First-principles data

Calculations on orthorhombic Ca2PF (space group Pmmn, #59) (biaxially strained by +2% in the (001) plane) with r2SCAN+D3(BJ) yield an energy relative to the unstrained structure of 5.677 meV/atom and an average in-plane normal stress (+ tensile, − compressive) of 2.100 GPa.
With r2SCAN+D3(BJ), we obtain for monoclinic TiSrP2O8 (space group C2/m, #12) (remark: without LO-TO splitting) an ω_max(Γ) of 1201 1/cm.
With HSE06, we obtain for rhombohedral Pb2Cs2O3 (space group R-3m, #166) a theoretical direct band gap of 2.093 eV and a harmonic average of the effective mass of holes over crystal directions of 0.334 mₑ.
Calculations on Pb6HfO8 (space group Fm-3m) with HSE06 yield a crystallographic density D_x of 9.521 g/cc, an avg. NN distance r_NN of 2.359 angstrom, a lattice parameter a of 10.26 angstrom and an average of the 6 shortest interatomic distances from the Pb site of 2.591 angstrom.
With r2SCAN+D4, we obtain for rhombohedral Hg3BeTeS3 (space group R3m, #160) a ΔH_f of -0.38 eV per atom.
With r2SCAN, we obtain for Y6NbO12 (space group R-3) a volume per atom of 13.5 Å3/atom.
With PET-OMAD-S (machine-learned potential), we obtain for monoclinic Ge5SSeTe3 (space group Cm, #8) (under biaxial strain of +2% in the (001) plane, other dimensions fixed) a lowest zone-center optical phonon frequency (negative if imaginary) of 37.51 1/cm.
Calculations on cubic AgPt4Sr (space group F-43m, #216) with PBEsol yield a lowest zone-center optical phonon frequency (negative if imaginary) of 61.62 1/cm, an electron-phonon interaction constant lambda of 0.378 and a mean free path of electrons at 300 K of 6.175 nm.
Calculations on trigonal Mg2SeTe (space group P3m1, #156) (shear strain of +6.75% between the [0001] and [1-100] directions) with PET-MAD-S 1.6 (machine-learned potential) yield a Tr(κ_L)/3 at 300 K of 11.26 W/mK, an in-plane (⊥ c) lattice thermal conductivity at 300 K of 11.80 W/mK, a c-axis lattice thermal conductivity at 300 K of 10.18 W/mK and a direction-averaged lattice contribution to the thermal conductivity at 300 K with every element isotopically pure of 11.92 W/mK.
With HSE12, we obtain for Ti4FeNi (space group P4/mmm) a bulk modulus K of 163 GPa.
Calculations on rhombohedral Bi4Ga4CdTe (space group R3m, #160) (biaxially strained by +1.5% in the (11-20) plane) with PBEsol yield a lowest zone-center optical phonon frequency (negative if imaginary) of 21.26 1/cm.
With r2SCAN, we obtain for RbK2H2F (space group I4/mmm) (+1.5% biaxial strain in the (001) plane, other dimensions held) a lowest zone-center optical phonon frequency (negative if imaginary) of 59.62 1/cm, an orientationally averaged electronic relative permittivity ε_r,∞ of 2.373, an orientationally averaged refractive index in the long-wavelength limit of 1.540 and a refractive index difference n_e − n_o of 0.002.
Calculations on orthorhombic Li3HF2 (space group Immm, #71) with SevenNet-0 (machine-learned potential) yield a volume per atom of 8.3 Å3/atom.
Calculations on monoclinic BiInSr2O6 (space group C2/m, #12) with MACE-MPA-0 (machine-learned potential) yield a ΔH_f of -2.07 eV per atom.
Calculations on Na2SnZrSe4 (space group P2/m) with PBEsol yield a theoretical VBM–CBM gap of 0.00 eV.
Calculations on rhombohedral AlCoIrTa (space group R3m, #160) with r2SCAN yield a ΔH_f of -0.72 eV per atom.
With DD-RSH-CAM, we obtain for NaLaBi2O6 (space group R3) a theoretical VBM–CBM gap of 1.79 eV.
With r2SCAN, we obtain for tetragonal ZnPd2Ir (space group I4/mmm, #139) a ρλ figure of merit for basal-plane transport of 8.218 10⁻¹⁶ Ω m² and a (ρλ)_c of 16.07 10⁻¹⁶ Ω m².
Calculations on orthorhombic Mg3S2Se (space group Immm, #71) with PBEsol yield a volume per atom of 18.3 Å3/atom.
Calculations on RbC2O2 (space group C2/m) with r2SCAN (remark: doubtful: it relaxed to a cell whose proportions differ from the given one's by over 8%; without LO-TO splitting) yield an ω_max(Γ) of 1796 1/cm.
With PBEsol, we obtain for Al4NAs3 (space group Amm2) (+1% biaxial strain in the (010) plane) (remark: doubtful: the average over energy may be far from the value at the Fermi level itself, and can even change the other way) a density of states within about 0.2 eV of the Fermi energy of 0.137 states/eV per atom.
Calculations on trigonal NaLiH6PtO6 (space group P3, #143) with rVV10 yield a ΔH_f of -1.21 eV per atom.
With HSE06, we obtain for monoclinic CaK2Cl4 (space group C2/m, #12) a Debye temperature derived from elastic moduli of 229.5 K.
With r2SCAN, we obtain for tetragonal Ti4CN (space group I-4m2, #119) a density of states within about 0.2 eV of the Fermi energy of 0.478 states/eV per atom, a Drude plasma energy ħω_p averaged over directions of 3.486 eV, an ab-plane unscreened plasma frequency of 3.444 eV, an unscreened plasma frequency along c of 3.570 eV, a bulk resistivity × MFP, directional mean of 15.05 10⁻¹⁶ Ω m² and a ρλ figure of merit for basal-plane transport of 14.63 10⁻¹⁶ Ω m².